diamond-cubic Ge (Fd$\bar{3}$m), vacancy–lithium complex ($\mathrm{V_{Ge}}$–$\mathrm{Li_{i}}$), total spin moment of 2 μB in the -1 charge state and 1 μB in the -2 charge state | HISS (remark: the spin is unsure; this method missed its lab check) | transition level above valence band (-1/-2): 0.46 eV | transition level below conduction band (-1/-2): 0.61 eV